DFT results

When interstitial Zn in In3AlAs4 (space group P-43m) (an ordered alloy, with the pure elements as reservoirs) is calculated with rev-vdW-DF2 with HSE06 band edges (remark: a lower state may be missing; not checked against measurements), the formation energy (E_F = E_g/2) is 1.08 eV and the most stable charge state with the Fermi level at midgap is 2 e.
When a H substitutional on O (H(O)) in corundum (alumina) (each chemical potential set to the energy per atom of the pure element) is calculated with HSE06 (remark: not checked against measurements), the formation energy (E_F = E_g/2) is 5.44 eV, the most stable charge state with the Fermi level at midgap is 1 e, the E_f(q = +1, E_F = E_VBM) is 1.38 eV and the E_f(q = -1, E_F = E_VBM) is 15.35 eV.
When Co in an interstitial position (Co(i)) in baddeleyite-type hafnium oxide (each chemical potential set to the energy per atom of the pure element) is calculated with r2SCAN with HSE06 band edges (remark: a lower state may be missing; not checked against measurements), the formation energy (E_F = E_g/2) is 2.23 eV and the most stable charge state with the Fermi level at midgap is 2 e.
We ran HSE06 on Ni on Zr's site in monoclinic ZrO2 (space group P21/c) (with the pure elements as reservoirs) (remark: a hybrid suits this metal reservoir poorly; not checked against measurements) and found that its formation energy (E_F = E_g/2) is 8.02 eV, its most stable charge state with the Fermi level at midgap is -2 e, its E_f(q = +2, E_F = E_VBM) is 8.73 eV, its E_f(q = +1, E_F = E_VBM) is 9.49 eV, its E_f(q = -1, E_F = E_VBM) is 11.90 eV and its E_f(q = -2, E_F = E_VBM) is 13.29 eV.
When interstitial Fe in rutile SnO2 (space group P42/mnm) (with the pure elements as reservoirs) is calculated with rev-vdW-DF2 with HSE06 band edges (remark: a lower state may be missing; an unsure finite-size correction; not checked against measurements), the formation energy (E_F = E_g/2) is -0.07 eV and the most stable charge state with the Fermi level at midgap is 3 e.
When H in an interstitial position (H(i)) in hexagonal boron nitride (each chemical potential set to the energy per atom of the pure element) is calculated with r2SCAN+rVV10 with HSE06 band edges (remark: not checked against measurements), the formation energy (E_F = E_g/2) is 1.86 eV and the most stable charge state with the Fermi level at midgap is 1 e.
When N in an interstitial position (N(i)) in zincite (zinc oxide) (each chemical potential set to the energy per atom of the pure element) is calculated with r2SCAN with HSE06 band edges (remark: a lower state may be missing; not checked against measurements), the formation energy (E_F = E_g/2) is 3.58 eV and the most stable charge state with the Fermi level at midgap is 1 e.
When H in an interstitial position (H(i)) in HZO (space group P-1, No. 2) (ordered alloy, elemental reference states for all atomic chemical potentials) is calculated with r2SCAN with HSE06 band edges (remark: a lower state may be missing; not checked against measurements), the formation energy (E_F = E_g/2) is 0.08 eV and the most stable charge state with the Fermi level at midgap is 1 e.
When an As substitutional on O (As(O)) in cubic scandium oxide (each chemical potential set to the energy per atom of the pure element) is calculated with HSE06 (remark: not checked against measurements), the formation energy (E_F = E_g/2) is 8.07 eV, the most stable charge state with the Fermi level at midgap is 1 e, the E_f(q = +4, E_F = E_VBM) is -2.24 eV, the E_f(q = +3, E_F = E_VBM) is -0.22 eV, the E_f(q = +1, E_F = E_VBM) is 5.21 eV and the E_f(q = -1, E_F = E_VBM) is 12.48 eV.
When a Sn substitutional on In (Sn(In)) in InAl7N8 (space group Cm, No. 8) (ordered alloy, elemental reference states for all atomic chemical potentials) is calculated with rev-vdW-DF2 with HSE06 band edges (remark: not checked against measurements), the formation energy (E_F = E_g/2) is -0.08 eV and the most stable charge state with the Fermi level at midgap is 1 e.
When a vanadium substitutional on Y in cubic yttrium oxide (Wyckoff 24d, CN = 6 (O), d_avg = 2.28 Å, optimal growth conditions for incorporation, μ_V = μ_V(element) + (-0.05 eV), μ_Y = μ_Y(element) + (-2.87 eV)) is calculated with r2SCAN with HSE06 band edges (remark: not checked against measurements), the formation energy (E_F = E_g/2) is 1.00 eV.
When a B substitutional on Al (B(Al)) in wurtzite aluminum nitride (space group P63mc, No. 186) (each chemical potential set to the energy per atom of the pure element) is calculated with r2SCAN with HSE06 band edges (remark: not checked against measurements), the formation energy (E_F = E_g/2) is 2.56 eV and the most stable charge state with the Fermi level at midgap is 0.00 e.